With DFT-PBEsol, we obtain for GdNiSb2 (P4/nmm) a volume of 21.7 Å³/atom.
With DFT-PBEsol, we obtain for Ba2YAgO4 (P4/mmm) a lowest optical phonon at the zone centre (negative if imaginary) of -44.76 cm⁻¹, a mean electronic relative permittivity of 4.507, a long-wavelength refractive index (mean over directions) of 2.123 and a birefringence (extraordinary less ordinary index) of 0.072.
Calculations on SrCaNi4F12 (C2/m) with PBEsol+DMFT yield a largest lasting moment of a d shell in the paramagnet of 1.934 μB and a largest instantaneous moment of a d shell of 1.950 μB.
Calculations on Ca2In (I4/mmm) with DFT-HSE06 yield a theoretical band gap of 0.00 eV.
With HLE17, we obtain for As2S2Se (R-3m) an electron effective mass of 0.21 m_e.
Calculations on CaV2Se4 (Pnma) with DFT-PBEsol yield a volume of 20.2 Å³/atom.
Calculations on C10H8As3O6V (C2) with r²SCAN+D3(BJ) yield an electron effective mass of 1.03 m_e.
Calculations on Cu2GeS3 (Cm) (Imm2 order) with vdW-DF-C09 (remark: doubtful: it includes the strain energy of another functional's geometry) yield an energy relative to the Cc order of -0.169 meV/atom.
With DFT-PBEsol, we obtain for AgCuIn (P-6m2) (at 9 GPa) a theoretical band gap of 0.00 eV.
Calculations on Y3O4Br (P4/mmm) with DFT-r2SCAN yield a volume of 17.2 Å³/atom.
Calculations on TaZrC2 (C2/m) with DFT-r2SCAN yield a mean distance from the Zr site to its 6 nearest neighbours of 2.327 Å.
Calculations on ScHf2NbO8 (I-4m2) with DFT-PBEsol yield an electron effective mass of 1.13 m_e.
Calculations on BaTaCoO6 (P312) (on the lattice of BaTaRhO6) with DFT-HSE06 yield a largest spin moment on one atom of 1.955 μB.
With PBEsol+D3(BJ), we obtain for As2Te3 (C2/m) (remark: doubtful: a label or description may not fit the structure that was computed) a theoretical band gap of 0.00 eV. As measured, As2Te3 (monoclinic, C2/m) has a band gap of 1.0 eV (0 K).
Calculations on B3Al4As6Bi (Imm2) with DFT-r2SCAN yield a volume of 19.8 Å³/atom.
With DFT-HSE06, we obtain for TiMnTe4 (P-3m1) a magnetic moment of 0.55 μB/atom.